Calculations on a Cl atom (in AlCl2; bonded to Al; accepting 3 H bonds from N; one of 2 alike) of the adsorbed product of the step N-H* + AlCl3 → N-AlCl2* + HCl on (NH2 + H)/AlN(10-10) (one Al-NH2 bond per top Al, one N-H bond per top N) (areal coverage of 1.08 per square nanometer) with HSE06 ΔSCF on r2SCAN+rVV10 geometries (remark: not checked against measurements; the product may have lower forms) yield a Cl 2p3/2 XPS chemical shift referenced to the Cl atom bonded to Al in the free AlCl3 molecule of -2.92 eV.